Calculated properties

Mn5GeB2 (#140), double counting: fixed, bands: pbesol, kelvin: 600 by PBEsol+DMFT at 600 K with a fixed double counting, paramagnetic -> Eg (DMFT, paramagnetic) 0.0 eV, largest persistent on-site moment along one axis in the paramagnetic DMFT solution 1.62 μ_B, largest equal-time local moment along one axis in DMFT 2.49 μ_B
SiCO4 (#13) by r²SCAN+rVV10 -> ΔEf -2.19 eV atom⁻¹
CrRu2Rh2 (#63) by r2SCAN meta-GGA -> volume 13.5 Å³ per atom
Mn2MoSi (#225), double counting: fixed, bands: r2scan, kelvin: 600 by r²SCAN+DMFT at 600 K with a fixed double counting, paramagnetic -> Eg (DMFT, paramagnetic) 0.0 eV, mass enhancement m*/m from DFT+DMFT 1.23, Sommerfeld constant per formula unit calculated within DMFT 4.4 mJ/(mol K²), largest persistent on-site moment along one axis in the paramagnetic DMFT solution 0.12 μ_B, largest equal-time local moment along one axis in DMFT 1.74 μ_B
AlMo(BO3)2 (#155) by r²SCAN+DMFT at 600 K -> percentage of magnetic-ion-derived states at the poorer edge of the DMFT gap Eg, reported as 0 if Eg is zero or set by a wide band 87 %
VCu2Zn (#44) by r2SCAN meta-GGA -> ΔEf -0.06 eV atom⁻¹
thallium gallium selenide (TlGaSe2) (#119) by HSE06 hybrid DFT -> calculated band gap 1.37 eV [observed: TlGaSe2 (C2/c): band gap 1.93 eV]
Ni7B (#63) by r2SCAN meta-GGA -> magnetic moment 0.43 μB/atom